Formula & Symmetry & Case & Theory & Density of states within about 0.4 eV of the Fermi level [states/eV per atom] \\
\hline
Hf2Rh & Fd-3m & neutral Rh vacancy, 24-atom cell & HSE06 & 0.535 \\
NbTi₄ZrN₆ & P3m1 & neutral vacant niobium site, periodic cell with 48 atoms & GAM & 0.411 \\